{"formula": "Si: silicon with 2 Si removed, in charge state −1, structure 7d6bc2", "xc": "r²SCAN", "energy from the start [eV]": -1.15}
{"formula": "HfO2: the (−111) surface of monoclinic HfO2 with 1 Cl, 1 O and 3 H added, structure 59a411", "xc": "PBEsol", "energy from the start [eV]": -5.33}